{"compound": "ordered Sc0.5In0.5N", "space_group": "R-3m, no. 166", "system": "+2.4% uniaxial strain along [1-100]", "method": "PBE", "lattice constant a [Å]": 3.340, "lattice constant c [Å]": 15.70, "density [g/cm³]": 6.263, "mean distance to the nearest neighbour [Å]": 2.281, "shortest distance from Sc to its first shell of neighbours [Å]": 2.263, "longest distance from Sc to its first shell of neighbours [Å]": 2.312}
{"compound": "Bi2Te", "space_group": "P4/nmm, no. 129", "system": "at 1 GPa", "method": "PBE+D3(BJ)", "volume [Å³/atom]": 29}
{"compound": "In3Te4", "space_group": "Fd-3m, no. 227", "method": "PBE+D3(BJ)", "density of states within about 0.4 eV of the Fermi level [states/eV per atom]": 0.324}
{"compound": "ordered Hf0.25Ti0.75O2", "space_group": "Cm, no. 8", "system": "-1.5% biaxial strain in the (100) plane", "method": "GFN1-xTB (tight binding)", "energy relative to the unstrained cell [meV/atom]": 2.768, "mean in-plane stress, positive in tension [GPa]": -2.651}